Compound & Space group & System & Functional & Remark & Isotropic hyperfine constant a(²⁹Si) [MHz] & ²⁹Si anisotropic hyperfine parameter b (with A∥ = a + 2b) [MHz] \\
\hline
diamond cubic Si & Fd$\bar{3}$m & B$_{\mathrm{Si}}$–Ga$_{\mathrm{Si}}$ center, charge -1, spin 1/2, about C3v symmetry, nucleus: Si with 4 Si at 2.36 Å, 6.47 Å from the atom with the most spin, mean of 3 alike & DFT-HSE06 & probably depends on the cell's size; the isotropic part lacks core polarization & -2.42 & -1.73 \\